Calculated properties

Compound	Space group	Case	Theory	Remark	Work function [eV]
(1 0 0)-oriented GaScY surface	P4/nmm, No. 129	12.7-Å-thick slab	DFT (LDA)	-	3.29
(1 0 0)-oriented Al4CuPt surface	C2/m, No. 12	13.4-Å-thick slab	DFT-r2SCAN	-	4.31
(1 0 0)-oriented MnSr2O3F surface	P4/nmm, No. 129	5.7-Å-thick slab	DFT-PBEsol	not the ground state	2.46
(0 0 1)-oriented AuHf4S8 surface	F-43m, No. 216	5.2-Å-thick slab	DFT-HSE06	-	3.75
(1 1 0)-oriented Al4Ir5W surface	P4/mmm, No. 123	8.2-Å-thick slab	r2SCAN+D3(BJ)-ATM	-	5.08
(10-10)-oriented Al5PdY3 surface	P-62m, No. 189	12.1-Å-thick slab	DFT-r2SCAN	-	3.35
(1 1 0)-oriented Pd5Ge surface	C2/m, No. 12	4.4-Å-thick slab	HISS	-	5.09
(0 0 1)-oriented monoclinic cobalt metagermanate surface	-	7.4-Å-thick slab	DFT-PBEsol	-	5.42
(1 0 0)-oriented RuMnScSi2 surface	I-4m2, No. 119	7.7-Å-thick slab	DFT-PBEsol	-	4.51
(1 0 0)-oriented Cu4Pt3 surface	C2/m, No. 12	5.2-Å-thick slab	DFT-HSE06	-	4.70
In5Hf2	-	(100)-cut slab, thickness ~10 Å, Zn replacing the outermost In atoms	rev-vdW-DF2	-	4.12
YCuSb2	P4/nmm	(100) surface, 6.4 Å film	TASK	doubtful	4.05
(11-20)-oriented SrAs surface	P-6m2, No. 187	7.2-Å-thick slab	optB88-vdW	-	3.11
(0 1 0)-oriented WCr2MnO8 surface	Cmmm, No. 65	9.6-Å-thick slab	WC	not the ground state	5.52
(0 1 0)-oriented SnAg4Pd surface	C2/m, No. 12	6.4-Å-thick slab	DFT-PBEsol	-	4.46
(10-11)-oriented NiPd2Ge4 surface	R-3m, No. 166	9.9-Å-thick slab	DFT-r2SCAN	-	4.67
(10-10)-oriented In3CuAg3 surface	P6_3/mmc, No. 194	14.4-Å-thick slab	DFT-r2SCAN	-	4.11
ordered InSe0.75S0.25	-	chlorine at the selenium position (site 3 of 3) in a sheet, site fraction 1/12	DFT (LDA)	doubtful	4.32
(0 0 1)-oriented samarium(III) sulfide surface	Pnma, No. 62	7.5-Å-thick slab	DFT-PBEsol	-	6.44
Ta2AuAl	I4/mmm	(100) surface, 5.8 Å film	r2SCAN+SOC	-	4.18
FePd2O6	-	sheet	MS-B86bl	doubtful	7.21
(1 1 0)-oriented InZnLaMg surface	F-43m, No. 216	10.2-Å-thick slab	r2SCAN+SOC	-	3.75
CrIr4	-	(110) film, about 8 Å thick ({210} on the underlying cubic axes), with Au for the outermost Ir	DFT-HSE06	doubtful	4.95
(1 1 0)-oriented AlYC surface	Cmcm, No. 63	13.0-Å-thick slab	HISS	-	3.19
(0 0 1)-oriented TiSiGe surface	P2/c, No. 13	4.2-Å-thick slab	DFT-r2SCAN	-	3.92
(11-20)-oriented MoW2Ta3 surface	P3m1, No. 156	4.6-Å-thick slab	r2SCAN+SOC	-	4.69
SnPd5Se2	-	free-standing 2D crystal	HISS	doubtful	5.49
Sc5GeS4	-	(110)-cut slab, approximately 12 Å thick, {210} in cubic notation, with yttrium replacing the outermost scandium	DFT-PBEsol	-	2.38
(10-10)-oriented Pt2Si3 surface	P6_3/mmc, No. 194	10.1-Å-thick slab	DFT (LDA)	-	5.13
(1 0 0)-oriented CuFeZr3 surface	C2/m, No. 12	15.7-Å-thick slab	DFT-r2SCAN	-	2.83
(1 0 1)-oriented Sn2Nb surface	I4/mcm, No. 140	10.8-Å-thick slab	optPBE-vdW	-	4.44
LaAuGaAl2	Imm2	(100) surface, 8.6 Å film	r2SCAN+SOC	-	4.05